crystal  symmetry  method  bulk modulus [GPa]
MgCdBe2S4  Pc  r²SCAN  76